Computed values

interstitial oxygen near the interfaces of SiO2 on the polar basal faces of 4H-SiC, 4.9 Å into the 4H-SiC from interface 2, the C face, (000-1), of 4H-SiC against SiO2, bonded to 1 C + 2 Si at charge +2, bonded to 3 Si at charge -2; HISS (remark: one site in one model; a metastable level in HSE06; the same calculation in HSE06 missed its lab check); ε(-1/-2) − E_VBM, 4H-SiC: 2.47 eV